{"compound": "Cd3PbSe2Te2", "space_group": "Cm", "system": "on the lattice of PbGe3Se2Te2", "method": "PBEsol", "computed band-gap energy [eV]": 0.00}
{"compound": "ordered In0.5Ga0.5Sb", "space_group": "P-4m2", "system": "3 + 3 superlattice", "method": "PBEsol", "computed band-gap energy [eV]": 0.00, "measured": "In0.5Ga0.5Sb (alloy, F-43m): band gap 0.43 eV"}
{"compound": "ZnHgMg2Te4", "space_group": "R3m", "method": "HSE06", "computed band-gap energy [eV]": 1.36}
{"compound": "Ta2La4Na2S11O", "space_group": "P1", "method": "r²SCAN", "computed band-gap energy [eV]": 1.72}
{"compound": "KFrBr2", "space_group": "R-3m", "method": "HSE06", "computed band-gap energy [eV]": 5.10}
{"compound": "CsTaOBrCl3", "space_group": "P1", "method": "vdW-DF3-opt1", "computed band-gap energy [eV]": 2.49}
{"compound": "Mg5ZnO6", "space_group": "R32", "system": "+0.5% biaxial strain in the (0001) plane", "method": "HSE06", "computed band-gap energy [eV]": 4.35}
{"compound": "Nb2CuO6", "space_group": "P-1", "method": "PBEsol+SOC", "remark": "not the ground state", "computed band-gap energy [eV]": 0.19, "measured": "Nb2CuO6 (phase not stated): band gap 1.9 eV"}
{"compound": "PbHf3", "space_group": "Cmcm", "method": "HSE06", "computed band-gap energy [eV]": 0.00}
{"compound": "Ca2PdAgP2", "space_group": "P-6m2", "method": "HSE06", "computed band-gap energy [eV]": 0.00}
{"compound": "Rh3Ru", "space_group": "Pm-3m", "method": "HSE06", "computed band-gap energy [eV]": 0.00}
{"compound": "MgSbSe2I", "space_group": "C2/m", "system": "-1.6% uniaxial strain along [100]", "method": "r²SCAN", "computed band-gap energy [eV]": 1.53}